the gas-phase reaction TiCl4 + SiH4 → TiHCl3 + SiH3Cl was studied in ωB97M(2)//PBE0-D3(BJ) (remark: not checked against measurements), where its apparent enthalpy barrier of the single step at 298 K, relative to infinitely separated reactants equals 129.2 kJ/mol.